| formula | space group | system | method | remark | theoretical band-gap energy [eV] | expt. |
|---|---|---|---|---|---|---|
| BaSrMg2Ge2 | P4mm, #99 | - | HSE06 | - | 0.00 | - |
| ordered Sn0.25Si0.75 | Cmcm, #63 | keeping the GeSi3 lattice | r2SCAN | - | 0.28 | - |
| RbLiCdSe2 | I-4m2, #119 | - | HSE06 | - | 2.46 | - |
| Mg8SeSTe6 | Pm, #6 | under uniaxial strain of -2% in the [010] direction | PBEsol+D3 | - | 2.35 | - |
| ScSbNi2O6 | R3, #146 | - | vdW-DF2 | not the ground state | 1.04 | - |
| BaCaCuGe | R3m, #160 | - | HSE06 | - | 0.00 | - |
| Ti2Al5 | C2/m, #12 | - | HISS | - | 0.00 | - |
| ferroelectric lithium tantalate | R3c, #161 | (0001) in-plane biaxial strain of +3% | AK13 | - | 4.21 | unstrained LiTaO3 (R3c): band gap = 4.6 eV |
| Ba2ZrTiS6 | Fm-3m, #225 | - | PBEsol | - | 0.00 | - |
| La3CAs | Pm-3m, #221 | - | HISS+SOC | - | 0.00 | - |
| PdAuCuZn | Pmmm, #47 | - | r2SCAN | - | 0.00 | - |
| NaLiBe2Sb2 | P-3m1, #164 | under uniaxial strain of +2.4% in the [11-20] direction | DD-RSH-CAM | - | 1.18 | - |
| MoPd5 | P-62m, #189 | - | HSE06 | - | 0.00 | - |
| TaAu3 | P4/mmm, #123 | - | SCAN | - | 0.00 | - |
| NiCu5Sn2 | Amm2, #38 | - | HSE06 | - | 0.00 | - |
| Ga2AlB2Sb5 | Cm, #8 | - | HSE06 | - | 0.64 | - |
| cadmium diarsenide | I4_122, #98 | - | r2SCAN+rVV10 | - | 0.60 | band gap = 1.0 eV (approximate value, crystalline) |
| MgCdZn2S4 | Cm, #8 | - | BEEF-vdW | - | 1.94 | - |
| WMoRuCu | Pmm2 | - | r2SCAN | - | 0.00 | - |
| 1T-ZrTe2 | P-3m1 | - | HSE06+D3(BJ) | - | 0.00 | - |
| HfSn3S6Te2 | P3m1 | - | rVV10 | - | 0.00 | - |
| ordered Rb0.75K0.25I | Cmmm, #65 | - | HSE06 | - | 4.80 | - |
| Tl2HgSiSe4 | I-42m, #121 | - | WC | - | 0.82 | - |
| CdSbP | I2_12_12_1, #24 | keeping the CdAsP lattice | HSEsol | - | 0.66 | - |